Computed values

## melilite-type Ge₂MgO₇Sr₂
G0W0 from r²SCAN results
smallest direct quasiparticle gap from G0W0 on top of r2SCAN: 6.76 eV
Eg,dir − Eg (G0W0 on r2SCAN): 0.11 eV

## Ba₃CrO₉Sn₂ (space group C2/m, #12)
r²SCAN+U results
ρ_calc: 6.98 g/cc
formation energy with respect to competing phases: 55 meV per atom

## MgMnZn₂ (space group Fm-3m, #225)
r2SCAN results
maximum local moment m_max: 3.89 Bohr magnetons
magnetic polarization J: 0.71 T
absolute DOS spin polarization at EF: 34 %
energy of the lowest non-ferromagnetic order relative to the ferromagnetic state: 141.4 meV per magnetic atom

## ordered Na₀.₅Li₀.₅ScO₂ (space group Pmma, #51)
r2SCAN results
calculated bandgap energy: 4.27 eV

## Cl₂Pd (space group C2/m, #12)
optB86b-vdW results
calculated Eg (direct): 1.06 eV

## MnCo4Ga2Al (space group P4/mmm)
r2SCAN results
heat of formation: -0.28 eV per atom

## NaBaBi (space group Pnma)
r²SCAN+rVV10 results
heat of formation: -0.97 eV per atom

## Ga₂O₆PtW (space group Cmmm, #65)
r2SCAN results
heat of formation: -1.57 eV per atom

## CsCuO (space group I4/mmm)
PBE results
calculated Eg (direct): 1.07 eV

## Li₂O₄SiZn (space group Pc, #7)
PBE results
calculated bandgap energy: 3.91 eV

## CoFeO₃ (space group R3c, #161)
r²SCAN+U results
maximum local moment m_max: 3.89 Bohr magnetons
magnetic polarization J: 0.00 T
energy of the lowest non-ferromagnetic order relative to the ferromagnetic state: -141 meV per magnetic atom

## Cs2NaUBr6 (space group Fm-3m)
r²SCAN+rVV10 results
volume: 37.2 Å³/atom

## LiCuAl2Se4 (space group Pc)
a fit to the RPA's screening (on r²SCAN's bands) results
screening parameter μ: 1.19 Å⁻¹

## AsSeYZr (space group R3m, #160)
r2SCAN results
heat of formation: -1.61 eV per atom

## Eu6Pb2NF (space group Fm-3m)
r2SCAN results
ρ_calc: 8.56 g/cc
formation energy with respect to competing phases: -18 meV per atom
E_coh: 3.80 eV per atom
N(EF): 0.31 per eV per atom

## Ca₂Na₁₃P₃U₂ (space group R-3m, #166)
r2SCAN results
ρ_calc: 2.22 g/cc
formation energy with respect to competing phases: 39 meV per atom
E_coh: 2.37 eV per atom
N(EF): 0.46 per eV per atom